BeAl₂Se₄ in Fd3̄m, (311) surface plane; GGA-PBEsol; surface energy 0.5 J/m2
Cs₂AgIn₃Te₆ in C2/c; r²SCAN; volume 41 Å³/atom
B₅C₂ in C2/c; r2SCAN+rVV10; energy of formation -0.1 eV/atom
kyanite (Al2SiO5) in P-1; r²SCAN; density 3.67 g/cm³; energy above competing phases -6 meV/atom; cohesive energy 6.45 eV/atom; vs experiment: density = 3.68 g/cm³ (kyanite, 298 K)
ZnGe₄Te₅ in P3m1; r2SCAN+rVV10; volume 27 Å³/atom
Li₄MgGa₂ in R3̄m; r²SCAN; energy of formation -0.2 eV/atom
TiNi₁₁Be₈ in P4/mmm; r²SCAN; bulk modulus 202 GPa
Ti4VC4 in C2/m; r²SCAN; volume 11 Å³/atom
V5WSi2 in Pmn21; r²SCAN; calculated band gap 0.0 eV
TiBeSi in P6₃/mmc, (202̄3) surface plane; r²SCAN; surface energy 2.1 J/m2
P in Cmc2₁; r2SCAN, on the structure from HSEsol; electronic permittivity in r2SCAN 7.56
BiCu₂O₂(AsO₄) in Pnma; r2SCAN+U; net moment 0.0 μB/atom